DFT results

hexagonal Ti4MoCN2 (P-6m2)
functional: GFN1-xTB (tight binding)
Hill shear modulus: 81.73 GPa
polycrystalline Young's modulus (Hill): 213.9 GPa
C11: 287.8 GPa
C12: 131.7 GPa
C13: 120.3 GPa
C33: 360.0 GPa